[ωB97M-V/SMD//B3LYP-D4] cleavage of the Sc–O bond by H3PO4 in water for the Sc(OH)2(H2O)-OSc(OH)2(H2O) cluster model of Sc2O3, 3 additional explicit water molecules, 1 M etchant, pathway in which the metal first binds the incoming group (remark: this method missed its lab check; includes the metal's uptake of water; the metal may hold too few waters; forms with a further bridge, which can be much lower, were left out): E_elec(RC) rel. to isolated reactants = -198.0 kJ/mol, ΔE_elec of TS1 (Sc-O formation) vs. separated reactants = -194.2 kJ/mol, ΔE_elec (separated reactants → INT, bond intact, new metal-bound group other than H2O) = -251.5 kJ/mol, relative electronic energy of TS2 (Sc-O scission, separated reactants as zero) = -200.7 kJ/mol, electronic energy of the product complex relative to the isolated reactants = -202.2 kJ/mol